Computed values

amorphous SiO2 with 4.1 OH/nm², reaction O-[C2H6ClSi]* + MoCl5 → O-MoCl4* + [C2H6ClSi]Cl at a full inhibitor layer of dichlorodimethylsilane (bound by SiMe2Cl2 + H* → SiC2H6Cl* + HCl; 2.8 per nm²), surface cell area 1.45 nm², p = 10 Pa by transition-state theory on HSE06-D3(BJ)//r2SCAN+rVV10 (remark: not checked against measurements; an unconfirmed saddle; one patch of a glass that a learned potential made; the slab has a lower form; with estimated vibrations) → common logarithm of the forward reaction rate coefficient (per second, from the adsorbed state) at 400 °C -8.8
amorphous Si3N4 with surface densities of 4.3 NH2 and 4.3 NH per nm², reaction Ru(tmm)(CO)3 → Ru(tmm)(CO)2* + CO (Ru(tmm)(CO)3 = tricarbonyl(trimethylenemethane)ruthenium) at a full inhibitor layer of acetic acid (bound by AcOH + NH2* → C2H3O2* + NH3; 4.3 per nm²), surface cell area 1.16 nm², p = 10 Pa by transition-state theory on ωB97M-V//r2SCAN+rVV10 (remark: not checked against measurements; a spectator ligand has slipped on or left its metal; from a constrained structure, not a true saddle; its edge-sharing tetrahedra may be unusually reactive; one patch of a glass that a learned potential made; the constraint may raise the top; the slab has a lower form; the true top may be higher; with estimated vibrations) → common logarithm of the forward reaction rate coefficient (per second, from the adsorbed state) at 250 °C -7.0
amorphous Al2O3 with 7.2 OH/nm², reaction GeCl4 → GeCl3* + Cl*, surface cell area 1.11 nm², p = 10 Pa by transition-state theory on rev-vdW-DF2//r2SCAN+rVV10 (remark: this method missed its lab check on sticking probabilities; a lower path may exist; includes a surface proton's move; one patch of a glass that a learned potential made; the saddle may be that of another motion; the slab has a lower form; with estimated vibrations) → common logarithm of the forward reaction rate coefficient (per second, from the adsorbed state) at 250 °C 5.1
bare W(110) surface, reaction [S]* + Mo(MeCp)(CO)2(NO) → [S]Mo(MeCp)(CO)(NO)* + CO (Mo(MeCp)(CO)2(NO) = dicarbonyl(methylcyclopentadienyl)(nitrosyl)molybdenum) at a full inhibitor layer of butanethiol (bound by BuSH → C4H9* + S* + ½ H2; 2.7 per nm²), surface cell area 1.48 nm², p = 10 Pa by transition-state theory on optB88-vdW//r2SCAN+rVV10 (remark: not checked against measurements; with estimated vibrations) → common logarithm of the forward reaction rate coefficient (per second, from the adsorbed state) at 250 °C -4.5
Si(100)-(2×1), with one H on each dimer atom, reaction Si-H* + Mo(C6H6)2 → Si-Mo(C6H6)(C6H6·H)*, 1.18 nm² cell, gas at 10 Pa by transition-state theory on rev-vdW-DF2//r2SCAN+rVV10 (remark: this method missed its lab check on sticking probabilities; a lower path may exist; with estimated vibrations) → common logarithm of the forward reaction rate coefficient (per second, from the adsorbed state) at 250 °C -6.3
bare Ru(0001) surface, reaction [C5H7N2]* + Ru(tmm)(CO)3 → [C5H7N2]Ru(tmm)(CO)2* + CO (Ru(tmm)(CO)3 = tricarbonyl(trimethylenemethane)ruthenium) at a full inhibitor layer of 1,3-dimethylimidazol-2-ylidene (bound by IMe → C5H7N2* + ½ H2; 3.8 per nm²), surface cell area 1.57 nm², p = 10 Pa by transition-state theory on optB88-vdW//r2SCAN+rVV10 (remark: not checked against measurements; from a constrained structure, not a true saddle; with estimated vibrations) → common logarithm of the forward reaction rate coefficient (per second, from the adsorbed state) at 250 °C -29.9
amorphous HfO2 with 6.7 OH/nm², reaction [I]* + HfCp(NMe2)3 → NMe2* + [I]Hf(C5H5)(NMe2)2 (HfCp(NMe2)3 = (cyclopentadienyl)tris(dimethylamido)hafnium) at a full inhibitor layer of iodoethane (bound by EtI → C2H5* + I*; 1.7 per nm²), surface cell area 1.19 nm², p = 10 Pa by transition-state theory on optB88-vdW//r2SCAN+rVV10 (remark: not checked against measurements; from a constrained structure, not a true saddle; one patch of a glass that a learned potential made; with estimated vibrations) → common logarithm of the forward reaction rate coefficient (per second, from the adsorbed state) at 250 °C -4.0
pristine TiN(100), reaction [C6H6N]* + Ru(dmbd)(CO)3 → [C6H6N]Ru(dmbd)(CO)2* + CO (Ru(dmbd)(CO)3 = tricarbonyl(2,3-dimethylbutadiene)ruthenium) at a full inhibitor layer of aniline (bound by aniline → C6H6N* + ½ H2; 4.5 per nm²), surface cell area 1.78 nm², p = 10 Pa by transition-state theory on optB88-vdW//r2SCAN+rVV10 (remark: not checked against measurements; from a constrained structure, not a true saddle; its electronic state is in doubt; with estimated vibrations) → common logarithm of the forward reaction rate coefficient (per second, from the adsorbed state) at 250 °C -35.2
Cu2O(100) with 5.6 bridging OH per nm² (a model of copper's native oxide), reaction C6H11* + H2O → C6H12O + H* at a full inhibitor layer of 3-hexyne (bound by hexyne + H* → C6H11*; 2.8 per nm²), 1.43 nm² cell, gas at 10 Pa by transition-state theory on rev-vdW-DF2//r2SCAN+rVV10 (remark: r2SCAN+rVV10 missed its lab check on layers' densities and losses; a higher saddle may lie on the way; with estimated vibrations) → common logarithm of the forward reaction rate coefficient (per second, from the adsorbed state) at 250 °C -6.6